We ran rev-vdW-DF2 on the reaction Mo(CH2CHCH2)Cp(CO)2* → Mo(cyclo[CCHCHCHCH])(CH2CHCH2)(CO)2* + H* on Mo(321) precovered with 10.8 H per nm² (simulation cell of 1.67 nm² in the surface plane) (remark: the barrier may be too high, as the path starts above the reactants' lowest state; the barrier may be too low, as DFT didn't follow the whole path) and found that its r(C···H) of the scissile bond in the transition structure is 1.38 angstrom, its absolute value of the transition-state imaginary frequency, frozen slab is 444 cm^-1, its net charge on the adsorbate at the saddle point (Bader partitioning) is -2.21 e and its zero-point energy correction to the forward activation energy is -0.07 eV.

We ran rev-vdW-DF2 on the reaction (EtCp)* → cyclo[C(CHCH3)CHCHCHCH]* + H* on Al-terminated Ni2Al3(10-11) and found that its r(C···H) of the scissile bond in the transition structure is 1.66 angstrom, its absolute value of the transition-state imaginary frequency, frozen slab is 830 cm^-1, its net charge on the adsorbate at the saddle point (Bader partitioning) is -2.06 e and its zero-point energy correction to the forward activation energy is -0.17 eV.

We ran rev-vdW-DF2 on CH2CHCH2* → CH2CCH2* + H* on the Si-terminated NiSi2(111) surface with 5.2 CH3/nm² preadsorbed (simulation cell of 1.15 nm² in the surface plane) and found that its r(C···H) of the scissile bond in the transition structure is 1.73 angstrom, its absolute value of the transition-state imaginary frequency, frozen slab is 897 cm^-1, its net charge on the adsorbate at the saddle point (Bader partitioning) is -1.68 e and its zero-point energy correction to the forward activation energy is -0.17 eV.

When dissociation of adsorbed CH3N(CH2)CH3 into CH3N(CH2)CH2* and H* on Al-terminated NiAl(100) is calculated with rev-vdW-DF2, the r(C···H) of the scissile bond in the transition structure is 1.47 angstrom, the absolute value of the transition-state imaginary frequency, frozen slab is 1372 cm^-1, the net charge on the adsorbate at the saddle point (Bader partitioning) is -1.55 e and the zero-point energy correction to the forward activation energy is -0.20 eV.